## (100)-oriented TaNi5 surface [C2/m], 15.2-Å-thick slab
hybrid DFT (HSE06) results
work function: 4.51 eV

## (100)-oriented Sc4GeS3 surface [I4/mmm], 7.8-Å-thick slab
DFT-PBEsol results
remark: doubtful
density of states within about 0.2 eV of the Fermi level: 0.331 states/eV per atom

## Ba2AgZn4Al3 [P-4m2], Ag-site Li, 1 out of 4
DFT (r2SCAN) results
density of states within about 0.4 eV of the Fermi level: 0.470 states/eV per atom

## WMoCr [P3m1], (11-20) surface, 8.6 Å film
hybrid DFT (HSE06) results
work function: 4.82 eV

## SrPdNiGa5 [Imm2], (010) surface, 14.2 Å film
DFT-PBEsol results
density of states within about 0.2 eV of the Fermi level: 0.438 states/eV per atom

## (100)-oriented Pd2Au2Ag3 surface [C2/m], 8.8-Å-thick slab
optB86b-vdW results
density of states within about 0.2 eV of the Fermi level: 0.317 states/eV per atom

## (010)-oriented YNb2O6 surface [C2/m], 5.7-Å-thick slab
r2SCAN+D3(BJ) results
surface energy: 1.18 J/m2

## BaLiBiTe3 [P21/m]
LAK results
remark: doubtful: it includes the strain energy of another functional's geometry
energy of formation: -0.96 eV/atom

## MgRh3In2 [P4/mmm], In-site Tl, 1 out of 8
DFT (r2SCAN) results
density of states within about 0.4 eV of the Fermi level: 0.275 states/eV per atom

## B4PAs2Sb [R3m], B-site C (next to 4 As), 1 out of 16
DFT (r2SCAN) results
substitution energy: 2.95 eV

## NiCu2Al2, (010) film, about 7 Å thick ({001} on the underlying tetragonal axes)
DFT-PBEsol results
remark: doubtful
density of states within about 0.2 eV of the Fermi level: 0.352 states/eV per atom

## TlInF3 [C2/m]
DFT (LDA) results
hole mass (harmonic mean over directions): 1.712 m_e

## FrOsF6 [R-3]
DFT-PBEsol results
net moment: 0.38 μB/atom

## MgMnRhPt, (110)-oriented film, around 9 angstroms thick, outermost magnesium swapped out for lithium
DFT (r2SCAN) results
work function: 4.28 eV

## (001)-oriented Au6CuAl2 surface [Fmmm], 12.4-Å-thick slab
DFT (r2SCAN) results
mean distance to the nearest neighbour: 2.655 Å
distance between the film's outermost nuclei: 10.39 Å
shortest distance between two atoms: 2.640 Å

## Li2TlI3 [P-4m2], neutral I vacancy (4-fold site), 48-atom cell, from the pure elements
DFT (r2SCAN) results
defect formation energy: 4.04 eV